Simulation summary

Compound & Space group & System & Method & Remark & Result \\
\hline
monoclinic ZrO2 & P21/c & interstitial Cr & HSE06 & a lower state may be missing; this method missed its lab check on levels & ZPL position for electron capture by a center of charge +3 3.02 eV; relaxation energy E$_{rel}$ (electron capture, initial charge +3) 1.56 eV; average phonon energy for electron capture in charge state +3 55 meV; lower bound on the HR factor for electron capture at charge +3 28.3; classical barrier for nonradiative electron capture in the +3 charge state 0.34 eV; E$_{em}$ (radiative e⁻ capture, initial charge +3) 1.46 eV \\
C & #227 & zinc on a lattice site & HSE06 & - & zero-phonon energy for hole capture at a centre of charge -2 3.02 eV; E$_{rel}$ (h⁺ capture at q = -2) 0.13 eV; avg. phonon energy (h⁺ capture at q = -2) 124 meV; Huang–Rhys factor S (lower bound, hole capture, q = -2) 1.1; classical hole capture barrier (q = -2) 15.73 eV; photoluminescence peak energy for radiative recombination of a valence-band hole with the defect in charge state -2 2.89 eV \\
zinc-blende AlAs & F-43m & Ru on Al's site & DD-RSH-CAM & - & ZPL position for electron capture by a center of charge +1 1.36 eV; relaxation energy E$_{rel}$ (electron capture, initial charge +1) 0.25 eV; average phonon energy for electron capture in charge state +1 30 meV; lower bound on the HR factor for electron capture at charge +1 8.4; classical barrier for nonradiative electron capture in the +1 charge state 1.22 eV; E$_{em}$ (radiative e⁻ capture, initial charge +1) 1.10 eV \\
2H-WSe$_2$ & - & substitutional cerium impurity at the tungsten site & HSE06 & not checked against measurements & ZPL position for electron capture by a center of charge -1 0.78 eV; relaxation energy E$_{rel}$ (electron capture, initial charge -1) 0.06 eV; E$_{em}$ (radiative e⁻ capture, initial charge -1) 0.71 eV; emission bandwidth at 300 K for electron capture by a center of charge -1 0.13 eV \\
rutile SnO$_2$ & #136 & substitutional nickel impurity at the tin site & HSE06 & this method missed its lab check on levels & zero-phonon energy for hole capture at a centre of charge -2 2.00 eV; E$_{rel}$ (h⁺ capture at q = -2) 0.68 eV; avg. phonon energy (h⁺ capture at q = -2) 75 meV; Huang–Rhys factor S (lower bound, hole capture, q = -2) 9.0; classical hole capture barrier (q = -2) 0.65 eV; photoluminescence peak energy for radiative recombination of a valence-band hole with the defect in charge state -2 1.32 eV \\
alpha-Ga$_2$O$_3$ & - & substitutional niobium impurity at the gallium site & DD-RSH-CAM & - & zero-phonon energy for hole capture at a centre of charge +1 4.49 eV; E$_{rel}$ (h⁺ capture at q = +1) 1.21 eV; avg. phonon energy (h⁺ capture at q = +1) 79 meV; Huang–Rhys factor S (lower bound, hole capture, q = +1) 15.3; classical hole capture barrier (q = +1) 2.23 eV; photoluminescence peak energy for radiative recombination of a valence-band hole with the defect in charge state +1 3.28 eV \\
B4 ZnO & - & substitutional manganese impurity at the zinc site & r²SCAN with HSE06 band edges & this method missed its lab check on levels & zero-phonon energy for hole capture at a centre of charge 0 1.41 eV; E$_{rel}$ (h⁺ capture at q = 0) 0.61 eV; avg. phonon energy (h⁺ capture at q = 0) 42 meV; Huang–Rhys factor S (lower bound, hole capture, q = 0) 14.5; classical hole capture barrier (q = 0) 0.26 eV; emission FWHM at 300 K for hole capture in charge state 0 0.46 eV \\
rhombohedral Sb2Te3 & R-3m & interstitial Mo & r²SCAN+rVV10 with HSE06 band edges & an unsure finite-size correction; a lower state may be missing; this method missed its lab check on levels & ZPL position for electron capture by a center of charge +1 0.27 eV \\
C-type Y$_2$O$_3$ & - & interstitial nitrogen & DD-RSH-CAM & a lower state may be missing; a charge may not be stable; this method missed its lab check on levels & ZPL position for electron capture by a center of charge +1 3.92 eV; relaxation energy E$_{rel}$ (electron capture, initial charge +1) 1.62 eV; average phonon energy for electron capture in charge state +1 99 meV; lower bound on the HR factor for electron capture at charge +1 16.4; classical barrier for nonradiative electron capture in the +1 charge state 0.82 eV; E$_{em}$ (radiative e⁻ capture, initial charge +1) 2.30 eV \\
tetragonal PbTiO$_3$ & - & substitutional phosphorus impurity at the titanium site & DD-RSH-CAM & this method missed its lab check on levels & zero-phonon energy for hole capture at a centre of charge 0 2.72 eV; E$_{rel}$ (h⁺ capture at q = 0) 1.19 eV; avg. phonon energy (h⁺ capture at q = 0) 75 meV; Huang–Rhys factor S (lower bound, hole capture, q = 0) 15.9; classical hole capture barrier (q = 0) 0.49 eV; photoluminescence peak energy for radiative recombination of a valence-band hole with the defect in charge state 0 1.53 eV \\
zinc-blende ZnSe & #216 & substitutional tin impurity at the zinc site & HSE06 & - & zero-phonon energy for hole capture at a centre of charge +1 1.22 eV; E$_{rel}$ (h⁺ capture at q = +1) 0.50 eV; avg. phonon energy (h⁺ capture at q = +1) 22 meV; Huang–Rhys factor S (lower bound, hole capture, q = +1) 22.2; classical hole capture barrier (q = +1) 0.27 eV; photoluminescence peak energy for radiative recombination of a valence-band hole with the defect in charge state +1 0.73 eV \\
quartz-type GeO$_2$ & - & interstitial lithium & DD-RSH-CAM & a lower state may be missing; this method missed its lab check on levels & zero-phonon energy for hole capture at a centre of charge 0 8.18 eV; E$_{rel}$ (h⁺ capture at q = 0) 2.33 eV; avg. phonon energy (h⁺ capture at q = 0) 63 meV; Huang–Rhys factor S (lower bound, hole capture, q = 0) 36.9; classical hole capture barrier (q = 0) 3.67 eV; photoluminescence peak energy for radiative recombination of a valence-band hole with the defect in charge state 0 5.85 eV \\
CuAu-I Ga$_{0.5}$Al$_{0.5}$As & - & interstitial zinc, an ordered alloy & HSE06 & a lower state may be missing; a charge may not be stable; this method missed its lab check on levels & zero-phonon energy for hole capture at a centre of charge +1 1.09 eV; E$_{rel}$ (h⁺ capture at q = +1) 0.14 eV; avg. phonon energy (h⁺ capture at q = +1) 32 meV; Huang–Rhys factor S (lower bound, hole capture, q = +1) 4.3; classical hole capture barrier (q = +1) 1.66 eV; photoluminescence peak energy for radiative recombination of a valence-band hole with the defect in charge state +1 0.96 eV \\
ferroelectric LiNbO$_3$ & - & interstitial tantalum & DD-RSH-CAM & a lower state may be missing; an unsure finite-size correction; the guest may have taken a host atom's site; this method missed its lab check on levels & zero-phonon energy for hole capture at a centre of charge +4 4.81 eV; E$_{rel}$ (h⁺ capture at q = +4) 0.86 eV; avg. phonon energy (h⁺ capture at q = +4) 98 meV; Huang–Rhys factor S (lower bound, hole capture, q = +4) 8.8; classical hole capture barrier (q = +4) 4.49 eV; photoluminescence peak energy for radiative recombination of a valence-band hole with the defect in charge state +4 3.94 eV \\
rhombohedral BaTiO$_3$ & - & interstitial hydrogen & HSE06 & a lower state may be missing; not checked against measurements & zero-phonon energy for hole capture at a centre of charge 0 3.54 eV; E$_{rel}$ (h⁺ capture at q = 0) 0.82 eV; avg. phonon energy (h⁺ capture at q = 0) 80 meV; Huang–Rhys factor S (lower bound, hole capture, q = 0) 10.3; classical hole capture barrier (q = 0) 2.25 eV; photoluminescence peak energy for radiative recombination of a valence-band hole with the defect in charge state 0 2.72 eV \\
2H-MoSe$_2$ & - & substitutional boron impurity at the molybdenum site & HSE06 & a lower state may be missing; not checked against measurements & ZPL position for electron capture by a center of charge 0 0.88 eV; relaxation energy E$_{rel}$ (electron capture, initial charge 0) 0.05 eV; E$_{em}$ (radiative e⁻ capture, initial charge 0) 0.82 eV; emission bandwidth at 300 K for electron capture by a center of charge 0 0.12 eV \\